Y3Mg3NiPt2 (P-62m) | DFT-r2SCAN | zz component of the Y electric-field-gradient tensor in its principal axis system: 3.26 ×10²¹ V/m² | asymmetry parameter η of the Y EFG tensor: 0.27 | zz component of the Mg electric-field-gradient tensor in its principal axis system: 0.50 ×10²¹ V/m² | asymmetry parameter η of the Mg EFG tensor: 0.89 | magnitude of e²qQ/h at the Mg site: 2.43 MHz | highest-frequency Mg NQR line: 0.653 MHz
TaNi4Ir (F-43m) | DFT-r2SCAN | theoretical E_gap: 0.00 eV